compound, space group, system, functional, result
Ta2WMo, "Immm, No. 71", -, SevenNet-0 (machine-learned potential), min. optical phonon freq. at Γ (imag. as negative) 73.42 cm^-1
NaCl-type RbH (110), -, film thickness 4.2 Å, MACE-MPA-0+D3(BJ) (machine-learned potential), surface formation energy 0.40 J/m²